Computed values

AgNiCu2 [F-43m] was studied in r2SCAN meta-GGA, where its density of electronic states g(E) within roughly 0.2 eV on either side of the Fermi level equals 0.427 states/eV per atom and its mean Fermi speed equals 6.178 10⁵ m/s. Within DFT-LDA, Mo3S4Se2 [P3m1] (lattice fixed to that of Hf3S4Se2) (remark: doubtful) is found to have a density of electronic states g(E) within roughly 0.2 eV on either side of the Fermi level of 0.567 states/eV per atom. Al3Ru2W3 [Pmm2] (lattice fixed to that of Ti3Ru2Al3) was studied in DFT (PBE), where its density of electronic states g(E) within roughly 0.2 eV on either side of the Fermi level equals 0.481 states/eV per atom. Within revTPSS, bcc Fe [Im-3m] (+1% biaxial strain in the (001) plane) is found to have a density of electronic states g(E) within roughly 0.2 eV on either side of the Fermi level of 0.917 states/eV per atom, a mean Fermi speed of 4.104 10⁵ m/s, an electron spin polarization in an energy window around EF of 46.71 %, a max. atomic spin moment ms of 2.173 μ_B, an elastic strain energy of 2.037 meV atom⁻¹ and an average in-plane normal stress (+ tensile, − compressive) of 3.090 GPa. As measured, unstrained Fe (bcc, Im-3m) has an ordered moment of 2.22 μB (for Fe, polarised neutron diffraction). SnP [P6_3/mmc] (starting from the wurtzite structure) was studied in r2SCAN meta-GGA (remark: doubtful), where its density of electronic states g(E) within roughly 0.2 eV on either side of the Fermi level equals 0.167 states/eV per atom. Ir3Mo7 [P3m1] was studied in DFT (PBE), where its density of electronic states g(E) within roughly 0.2 eV on either side of the Fermi level equals 0.950 states/eV per atom. Ta2HfC2Si [P-3m1] was studied in LAK, where its density of electronic states g(E) within roughly 0.2 eV on either side of the Fermi level equals 0.544 states/eV per atom. Ni3PdSi4 [Pm] ((100)-plane biaxial strain: +2.25%) was studied in vdW-DF, where its density of electronic states g(E) within roughly 0.2 eV on either side of the Fermi level equals 0.321 states/eV per atom. Within DFT-LDA, ZrTe2 [P-3m1] is found to have a density of electronic states g(E) within roughly 0.2 eV on either side of the Fermi level of 0.347 states/eV per atom. Within DFT (PBE), a sheet of ZrReSe4 is found to have a density of electronic states g(E) within roughly 0.2 eV on either side of the Fermi level of 0.371 states/eV per atom. AlCuNiNb [P4mm] was studied in WC, where its density of electronic states g(E) within roughly 0.2 eV on either side of the Fermi level equals 0.784 states/eV per atom and its mean Fermi speed equals 4.367 10⁵ m/s. Within DFT (PBE), PtFeB [Fmmm] is found to have a density of electronic states g(E) within roughly 0.2 eV on either side of the Fermi level of 0.601 states/eV per atom, an electron spin polarization in an energy window around EF of -40.08 % and a max. atomic spin moment ms of 2.474 μ_B.